First-principles data

With rev-vdW-DF2//r2SCAN+rVV10, we obtain for isopropanol adsorbed on a-SiO2 with an OH site density of 4.1 sites/nm² (1.45 nm² cell) (remark: not checked against measurements; one patch of a glass that a learned potential made; the slab has a lower form) an adsorption energy for molecular (undissociated) adsorption, negative if favorable of -1.05 eV.
With RPBE//r2SCAN+rVV10, we obtain for Mo(C6H6)2 adsorbed on bare TiN(100) (1.16 nm² cell) (remark: not checked against measurements; a structure isn't fully relaxed) an adsorption energy for molecular (undissociated) adsorption, negative if favorable of 0.46 eV.
With optB88-vdW//r2SCAN+rVV10, we obtain for tetrakis(dimethylamido)hafnium adsorbed on a full inhibitor layer of CF3COOH (bound by CF3COOH + NH2* → C2O2F3* + NH3; 3.4 per nm²) on a-Si3N4 surface bearing 4.3 NH2 groups and 4.3 NH groups per nm² (1.16 nm² cell) (remark: not checked against measurements; one patch of a glass that a learned potential made; the slab has a lower form) an adsorption energy for molecular (undissociated) adsorption, negative if favorable of -1.11 eV.
Calculations on CF3C2H4SH adsorbed on a-HfO2 with an OH site density of 6.7 sites/nm² (1.19 nm² cell) with r2SCAN+rVV10 (remark: not checked against measurements; one patch of a glass that a learned potential made) yield an adsorption energy for molecular (undissociated) adsorption, negative if favorable of -1.18 eV.
With r2SCAN+rVV10, we obtain for MoCl5 adsorbed on a full inhibitor layer of butylphosphonic acid (bound by BuPO3H2 + OH* → PC4H10O3* + H2O; 5.4 per nm²), less one molecule per cell, on a-Al2O3 with an OH site density of 7.2 sites/nm² (1.11 nm² cell) (remark: not checked against measurements; includes a rearrangement of the surface; one patch of a glass that a learned potential made; the reference layer relaxed to a lower form; the slab has a lower form) an adsorption energy for molecular (undissociated) adsorption, negative if favorable of -1.52 eV.
Calculations on HfCl4 adsorbed on a full inhibitor layer of 3-hexyne (bound by hexyne + H* → C6H11*; 2.7 per nm²) on a-TiO2 with an OH site density of 4.1 sites/nm² (1.46 nm² cell) with HSE06-D3(BJ)//r2SCAN+rVV10 (remark: not checked against measurements; one patch of a glass that a learned potential made) yield an adsorption energy for molecular (undissociated) adsorption, negative if favorable of -2.11 eV.
With optB88-vdW//r2SCAN+rVV10, we obtain for (tert-butylimido)tris(dimethylamido)tantalum adsorbed on a full inhibitor layer of (dimethylamino)trimethylsilane (bound by SiMe3(NMe2) → SiC5H14N* + ½ H2; 2.0 per nm²), less one molecule per cell, on clean tungsten (110) surface (1.48 nm² cell) (remark: not checked against measurements) an adsorption energy for molecular (undissociated) adsorption, negative if favorable of -1.79 eV.
Calculations on tricarbonyl(trimethylenemethane)ruthenium adsorbed on a full inhibitor layer of (dimethylamino)trimethylsilane (bound by SiMe3(NMe2) → SiC5H14N* + ½ H2; 2.0 per nm²) on clean cobalt (0001) surface (1.47 nm² cell) with rev-vdW-DF2//r2SCAN+rVV10 (remark: not checked against measurements; it binds more strongly between the inhibitors) yield an adsorption energy for molecular (undissociated) adsorption, negative if favorable of -0.57 eV.
With optB88-vdW//r2SCAN+rVV10, we obtain for bis(ethylcyclopentadienyl)ruthenium adsorbed on a full inhibitor layer of ethanethiol (bound by EtSH → C2H5S* + ½ H2; 6.1 per nm²), less one molecule per cell, on clean copper (111) surface (1.48 nm² cell) (remark: not checked against measurements) an adsorption energy for molecular (undissociated) adsorption, negative if favorable of -1.01 eV.
Calculations on tetrakis(ethylmethylamido)hafnium adsorbed on a full inhibitor layer of acetic acid (bound by AcOH → C2H3O2* + ½ H2; 7.6 per nm²), less one molecule per cell, on clean ruthenium (0001) surface (1.57 nm² cell) with optB88-vdW//r2SCAN+rVV10 (remark: not checked against measurements) yield an adsorption energy for molecular (undissociated) adsorption, negative if favorable of -0.94 eV.
Calculations on Mo(CO)6 adsorbed on a full inhibitor layer of (dimethylamino)trimethylsilane (bound by SiMe3(NMe2) → SiC5H14N* + ½ H2; 2.0 per nm²), less one molecule per cell, on clean molybdenum (110) surface (1.54 nm² cell) with r2SCAN+rVV10 (remark: not checked against measurements; the adsorbed molecule has taken so much charge that it has all but reacted) yield an adsorption energy for molecular (undissociated) adsorption, negative if favorable of -5.73 eV.
Calculations on SiH2I2 adsorbed on dimerized Si(100)-(2×1) surface saturated with one H atom per dimer atom (1.18 nm² cell) with ωB97M-V//r2SCAN+rVV10 (remark: not checked against measurements) yield an adsorption energy for molecular (undissociated) adsorption, negative if favorable of -0.50 eV.
Calculations on GeCl4 adsorbed on amorphous Si2N2O with 1.7 NH2, 3.4 OH and 3.4 NH per nm² (1.18 nm² cell) with ωB97M-V//r2SCAN+rVV10 (remark: not checked against measurements; includes a surface proton's move; one patch of a glass that a learned potential made; the slab has a lower form) yield an adsorption energy for molecular (undissociated) adsorption, negative if favorable of -0.68 eV.